Calculated properties

The removal of one surface atom as AuI(g) on bare Au(100) following iodine adsorption, 0.7 × 10¹⁴ cm⁻² I added (cell area 1.34 nm²) was studied in RPBE//r²SCAN+rVV10 (remark: not checked against measurements; an upper bound), where its ΔE_removal at the most favorable site found, with any ligands drawn from the surface equals 2.17 eV. The removal of one surface atom as InI(g) on clean InP(110) surface after uptake of 10.9 I atoms/nm² (cell area 1.47 nm²) was studied in r²SCAN+rVV10 (remark: not checked against measurements; a rebuilt layer, which a real surface needn't reach; an upper bound), where its ΔE_removal at the most favorable site found, with any ligands drawn from the surface equals 2.40 eV. Within RPBE//r²SCAN+rVV10, the removal of one surface atom as CF4(g) on diamond(111), with one H on each top C atom, after replacing 18.3 H per nm² by F (0.88 nm² cell) (remark: not checked against measurements; an upper bound; its electronic state is in doubt) is found to have a ΔE_removal at the most favorable site found, with any ligands drawn from the surface of 4.49 eV. The removal of one surface atom as GeI4(g) on initially bare Ge(100), with buckled dimers (p(2×2)), after adsorbing 6.3 I per nm² (1.28 nm² cell) was studied in RPBE//r²SCAN+rVV10 (remark: not checked against measurements; an upper bound), where its ΔE_removal at the most favorable site found, with any ligands drawn from the surface equals 1.76 eV. The removal of one surface atom as RhBr3(g) on bare Rh(111) following bromine adsorption, 5.4 × 10¹⁴ cm⁻² Br added (cell area 0.75 nm²) was studied in r²SCAN+rVV10 (remark: not checked against measurements; an upper bound; r2SCAN+rVV10's magnetism here may be an artefact), where its ΔE_removal at the most favorable site found, with any ligands drawn from the surface equals 8.77 eV. Within r²SCAN+rVV10, the removal of one surface atom as NH3(g) on GaN(10-10), with one NH2 on each top Ga and one H on each top N, after adsorbing 6.1 HF per nm² (0.99 nm² cell) (remark: not checked against measurements; an upper bound) is found to have a ΔE_removal at the most favorable site found, with any ligands drawn from the surface of 0.58 eV. Within rev-vdW-DF2//r²SCAN+rVV10, the removal of one surface atom as SiF2(g) on Si(111) surface with every top-layer Si capped by one OH, after 7.8 OH per nm² are exchanged for F (cell area 1.15 nm²) (remark: not checked against measurements; an upper bound) is found to have a ΔE_removal at the most favorable site found, with any ligands drawn from the surface of 4.36 eV. Within HSE06//r²SCAN+rVV10, the removal of one surface atom as SiH4(g) on 4H-SiC(000-1):H (one H per top C atom) following adsorption of 8.1 H per square nanometre (cell area 0.98 nm²) (remark: not checked against measurements; a rebuilt layer, which a real surface needn't reach; an upper bound; not fully relaxed; on the hexagonally stacked one of this polytype's two terraces) is found to have a ΔE_removal at the most favorable site found, with any ligands drawn from the surface of 3.89 eV. The removal of one surface atom as Zr(g) on clean ZrN(100) surface after uptake of 28.6 O atoms/nm² (cell area 0.84 nm²) was studied in RPBE//r²SCAN+rVV10 (remark: not checked against measurements; a rebuilt layer, which a real surface needn't reach; an upper bound; its electronic state is in doubt; the slab may be too thin), where its ΔE_removal at the most favorable site found, with any ligands drawn from the surface equals 11.98 eV. The removal of one surface atom as AsH3(g) on clean GaAs(110) surface after uptake of 17.7 H atoms/nm² (cell area 1.35 nm²) was studied in RPBE//r²SCAN+rVV10 (remark: not checked against measurements; a rebuilt layer, which a real surface needn't reach; an upper bound), where its ΔE_removal at the most favorable site found, with any ligands drawn from the surface equals -0.35 eV. Within HSE06//r²SCAN+rVV10, the removal of one surface atom as NH3(g) on reconstructed clean β-Si3N4(0001) surface after adsorption of 12.0 H/nm² (cell area 1.50 nm²) (remark: not checked against measurements; a rebuilt layer, which a real surface needn't reach; an upper bound) is found to have a ΔE_removal at the most favorable site found, with any ligands drawn from the surface of 5.10 eV. Within RPBE//r²SCAN+rVV10, the removal of one surface atom as IrF6(g) on initially bare Ir(100), after adsorbing 27.2 F per nm² (1.18 nm² cell) (remark: not checked against measurements; a rebuilt layer, which a real surface needn't reach; an upper bound) is found to have a ΔE_removal at the most favorable site found, with any ligands drawn from the surface of -0.32 eV. Within rev-vdW-DF2//r²SCAN+rVV10, the removal of one surface atom as Ti(g) on rearranged form of bare C54-TiSi2(001), after adsorbing 7.7 N per nm² (1.57 nm² cell) (remark: not checked against measurements; a rebuilt layer, which a real surface needn't reach; an upper bound) is found to have a ΔE_removal at the most favorable site found, with any ligands drawn from the surface of 6.87 eV. Within rev-vdW-DF2//r²SCAN+rVV10, the removal of one surface atom as TiCl4(g) on tetragonal SrTiO3(001) with a TiO2 top layer, initially bare, after 9.9 HCl per nm² are adsorbed (cell area 1.21 nm²) (remark: not checked against measurements; a rebuilt layer, which a real surface needn't reach; an upper bound) is found to have a ΔE_removal at the most favorable site found, with any ligands drawn from the surface of 3.21 eV.